Simulation summary

monoclinic Fe3Si4(001) surface [C2/m], 8.9 Å thin film | hybrid DFT (HSE06) | DOS near E_F (about ±0.2 eV): 0.166 states/eV per atom | spin polarization P close to the Fermi level: 10.78 % | maximum local spin moment: 2.507 μ_B
cubic MoAl(001) surface [Fd-3m], 4.6 Å thin film | r²SCAN+SOC | DOS near E_F (about ±0.2 eV): 0.924 states/eV per atom
trigonal La2Pt6Zn [P-3m1] | DFT (r2SCAN) | DOS near E_F (about ±0.2 eV): 0.312 states/eV per atom
Ba2SrGa [P4/mmm], (110) surface, 5.8 Å film | DFT (r2SCAN) | DOS near E_F (about ±0.2 eV): 1.063 states/eV per atom